Computed values

tetragonal Ca2MgAu7 (space group P-4m2) | r2SCAN meta-GGA | Ca 3d partial density of states at the Fermi level per eV per Ca atom: 0.33 | Au 5d partial density of states at the Fermi level per eV per Au atom: 0.066
tetragonal Y2MgSi2 (space group P4/mbm) | r2SCAN meta-GGA | Y 4d partial density of states at the Fermi level per eV per Y atom: 0.49 | Si 3p partial density of states at the Fermi level per eV per Si atom: 0.15
monoclinic CaZn11Ge (space group C2/m) | r2SCAN meta-GGA | 46 component of the elastic stiffness tensor in Voigt notation: -4.1 GPa
orthorhombic Y3CTe2 (space group Immm) | r²SCAN+rVV10 | imaginary part of the interband dielectric function at 3 eV: 8.6 | imaginary part of the interband dielectric function at 5 eV: 8.8
monoclinic potassium pyruvate (space group P21/c) | r²SCAN+rVV10 | E_form: -0.90 eV/atom
rhombohedral Sc2Zn16Ge (space group R3m) | r2SCAN meta-GGA | mean atomic volume: 15.1 Å3/atom
monoclinic Tb3NTe3 (space group P21/c) | r²SCAN+rVV10 | B0: 55 GPa
hexagonal ScGaS2 (space group P63/mmc) | r2SCAN meta-GGA | principal EFG component Vzz at the Sc site: 0.05 ×10²¹ V/m² | scandium electric field gradient (EFG) asymmetry parameter: 0.00 | Sc quadrupolar coupling magnitude: 0.264 MHz | highest nuclear quadrupole resonance frequency of scandium: 0.057 MHz | principal EFG component Vzz at the Ga site: -1.35 ×10²¹ V/m² | gallium electric field gradient (EFG) asymmetry parameter: 0.00
trigonal La2Au4SnBi (space group P-3m1) | r2SCAN meta-GGA | imaginary part of the interband dielectric function at 3 eV: 14 | imaginary part of the interband dielectric function at 5 eV: 6.8
rhombohedral LaMg2CuAu4 (space group R-3m) | r2SCAN meta-GGA | imaginary part of the interband dielectric function at 3 eV: 11 | imaginary part of the interband dielectric function at 5 eV: 4.6
monoclinic Sc2HfP3 (space group C2/m) | r2SCAN meta-GGA | nearest-neighbour Hf–P distance: 2.63 Å | nearest-neighbour Sc–P distance: 2.64 Å
Y6GeSb3Se2 (space group C2/m) | r²SCAN+rVV10 | unscreened plasma frequency: 3.05 eV | vF,rms: 7.13 ×10⁵ m/s | figure of merit ρ0λ: 38.2 ×10⁻¹⁶ Ω m² | ħω_p,min: 2.99 eV | largest principal plasma frequency: 3.14 eV | ρ0λ along the best axis: 35.6 ×10⁻¹⁶ Ω m²